{"compound": "YNb3O6", "space_group": "P6322", "method": "DFT-r2SCAN", "heat of formation [eV per atom]": -3.0}
{"compound": "TiNb2", "space_group": "P-3m1", "method": "r2SCAN+rVV10", "heat of formation [eV per atom]": 0.0}
{"compound": "SrNi7Al6O18", "space_group": "P-1", "method": "r2SCAN+U", "heat of formation [eV per atom]": -2.3}
{"compound": "FeAl(BO3)2", "space_group": "R-3", "method": "r2SCAN+U", "heat of formation [eV per atom]": -2.6}
{"compound": "Cr3N", "space_group": "C2221", "method": "DFT-r2SCAN", "heat of formation [eV per atom]": -0.3}
{"compound": "BeS", "space_group": "P63mc", "method": "DFT-r2SCAN", "heat of formation [eV per atom]": -1.2, "measured": "BeS (zincblende, F-43m): formation enthalpy = -56 kcal/mol (298.15 K, solution calorimetry)"}
{"compound": "LuScAl2O6", "space_group": "P21/m", "method": "DFT-r2SCAN", "heat of formation [eV per atom]": -3.6}
{"compound": "MnSiB", "space_group": "I4mm", "method": "DFT-r2SCAN", "heat of formation [eV per atom]": -0.1}
{"compound": "PbHg2Te4", "space_group": "I-4", "method": "r2SCAN+rVV10", "heat of formation [eV per atom]": -0.1}
{"compound": "La3Ru2P2O4", "space_group": "I4/mmm", "method": "DFT-r2SCAN", "heat of formation [eV per atom]": -2.6}
{"compound": "SrMgZnTeO6", "space_group": "P-3", "method": "DFT-r2SCAN", "heat of formation [eV per atom]": -2.1}
{"compound": "AgCu2Cd2V3O12", "space_group": "I41/a", "method": "DFT-r2SCAN", "heat of formation [eV per atom]": -1.8}